First-principles data

Formula & Space group & Theory & Result \\
\hline
Fe2P-type Pt$_2$Ge & P$\bar{6}$2m, hexagonal & r2SCAN meta-GGA & imaginary part of the interband dielectric function at 0.5 eV 9.6; imaginary part of the interband dielectric function at 0.75 eV 4.6; imaginary part of the interband dielectric function at 1 eV 14; imaginary part of the interband dielectric function at 1.25 eV 22; imaginary part of the interband dielectric function at 1.5 eV 26; imaginary part of the interband dielectric function at 2 eV 30 \\
Nb3As & P42/n & r2SCAN meta-GGA & imaginary part of the interband dielectric function at 0.5 eV 100; imaginary part of the interband dielectric function at 0.75 eV 65; imaginary part of the interband dielectric function at 1 eV 49; imaginary part of the interband dielectric function at 1.25 eV 40; imaginary part of the interband dielectric function at 1.5 eV 34; imaginary part of the interband dielectric function at 2 eV 26 \\
Y2Co3Si & P63/mmc & r2SCAN meta-GGA & imaginary part of the interband dielectric function at 3 eV 15; imaginary part of the interband dielectric function at 5 eV 8.1 \\
TbMo6S8 & R-3 & r2SCAN meta-GGA & imaginary part of the interband dielectric function at 0.5 eV 7.5; imaginary part of the interband dielectric function at 0.75 eV 3.1; imaginary part of the interband dielectric function at 1 eV 2.2; imaginary part of the interband dielectric function at 1.25 eV 1.7; imaginary part of the interband dielectric function at 1.5 eV 4.9; imaginary part of the interband dielectric function at 2 eV 14 \\
La$_2$Au$_4$ZnSn & P$\bar{3}$m1, trigonal & r2SCAN meta-GGA & imaginary part of the interband dielectric function at 3 eV 10; imaginary part of the interband dielectric function at 5 eV 6.8 \\
Sc$_8$CP$_3$Te$_4$ & R$\bar{3}$m, rhombohedral & r2SCAN meta-GGA & imaginary part of the interband dielectric function at 3 eV 11; imaginary part of the interband dielectric function at 5 eV 9.7 \\
YbCu$_4$Ag & F$\bar{4}$3m, cubic & r2SCAN meta-GGA & imaginary part of the interband dielectric function at 3 eV 8.7; imaginary part of the interband dielectric function at 5 eV 6.1 \\
La$_2$Mg$_3$Ni$_2$Ga & Cm, monoclinic & r2SCAN meta-GGA & imaginary part of the interband dielectric function at 3 eV 12; imaginary part of the interband dielectric function at 5 eV 5.0 \\
LaMg$_2$ & P6/mmm, hexagonal & r2SCAN meta-GGA & imaginary part of the interband dielectric function at 3 eV 7.7; imaginary part of the interband dielectric function at 5 eV 4.9 \\
Sr$_3$Al$_2$Si$_4$ & C2/m, monoclinic & r2SCAN meta-GGA & imaginary part of the interband dielectric function at 3 eV 11; imaginary part of the interband dielectric function at 5 eV 6.9 \\
La4GaSeS2 & P2/m & r2SCAN+rVV10 & imaginary part of the interband dielectric function at 0.5 eV 28; imaginary part of the interband dielectric function at 0.75 eV 26; imaginary part of the interband dielectric function at 1 eV 22; imaginary part of the interband dielectric function at 1.25 eV 17; imaginary part of the interband dielectric function at 1.5 eV 12; imaginary part of the interband dielectric function at 2 eV 5.9 \\
La$_2$NTe & P4/nmm, tetragonal & r2SCAN+rVV10 & imaginary part of the interband dielectric function at 3 eV 3.1; imaginary part of the interband dielectric function at 5 eV 12 \\
LaMg$_7$Ni$_5$ & Imm2, orthorhombic & r2SCAN meta-GGA & imaginary part of the interband dielectric function at 3 eV 13; imaginary part of the interband dielectric function at 5 eV 4.2 \\
Pt$_3$AuB & C2/m, monoclinic & r2SCAN meta-GGA & imaginary part of the interband dielectric function at 3 eV 11; imaginary part of the interband dielectric function at 5 eV 8.1 \\
Sr$_2$NiZn$_7$ & P$\bar{4}$m2, tetragonal & r2SCAN meta-GGA & imaginary part of the interband dielectric function at 3 eV 6.8; imaginary part of the interband dielectric function at 5 eV 4.6 \\
Pd$_2$Pt$_3$Zn & Fddd, orthorhombic & r2SCAN meta-GGA & imaginary part of the interband dielectric function at 0.5 eV 207; imaginary part of the interband dielectric function at 0.75 eV 105; imaginary part of the interband dielectric function at 1 eV 55; imaginary part of the interband dielectric function at 1.25 eV 39; imaginary part of the interband dielectric function at 1.5 eV 27; imaginary part of the interband dielectric function at 2 eV 19 \\
VNi$_4$Ga & C2/m, monoclinic & r2SCAN meta-GGA & imaginary part of the interband dielectric function at 0.5 eV 82; imaginary part of the interband dielectric function at 0.75 eV 56; imaginary part of the interband dielectric function at 1 eV 41; imaginary part of the interband dielectric function at 1.25 eV 29; imaginary part of the interband dielectric function at 1.5 eV 37; imaginary part of the interband dielectric function at 2 eV 41 \\
MgNiRh$_4$In$_2$ & P4/mmm, tetragonal & r2SCAN meta-GGA & imaginary part of the interband dielectric function at 3 eV 11; imaginary part of the interband dielectric function at 5 eV 6.7 \\
ScHfZn$_4$ & Pmmm, orthorhombic & r2SCAN meta-GGA & imaginary part of the interband dielectric function at 3 eV 9.5; imaginary part of the interband dielectric function at 5 eV 10 \\
Zr$_2$Cu$_2$Ga$_3$ & Cmcm, orthorhombic & r2SCAN meta-GGA & imaginary part of the interband dielectric function at 3 eV 12; imaginary part of the interband dielectric function at 5 eV 13 \\
AcURu2 & R-3m & r2SCAN meta-GGA & imaginary part of the interband dielectric function at 0.5 eV 32; imaginary part of the interband dielectric function at 0.75 eV 35; imaginary part of the interband dielectric function at 1 eV 37; imaginary part of the interband dielectric function at 1.25 eV 36; imaginary part of the interband dielectric function at 1.5 eV 33; imaginary part of the interband dielectric function at 2 eV 31 \\
Nb$_8$Pd & I4/mmm, tetragonal & r2SCAN meta-GGA & imaginary part of the interband dielectric function at 3 eV 17; imaginary part of the interband dielectric function at 5 eV 15 \\
HfTiSbAs & P6$_3$mc, hexagonal & r2SCAN meta-GGA & imaginary part of the interband dielectric function at 3 eV 16; imaginary part of the interband dielectric function at 5 eV 9.8 \\
MgHf5Ru6 & Immm & r2SCAN meta-GGA & imaginary part of the interband dielectric function at 0.5 eV 35; imaginary part of the interband dielectric function at 0.75 eV 17; imaginary part of the interband dielectric function at 1 eV 10; imaginary part of the interband dielectric function at 1.25 eV 12; imaginary part of the interband dielectric function at 1.5 eV 18; imaginary part of the interband dielectric function at 2 eV 21 \\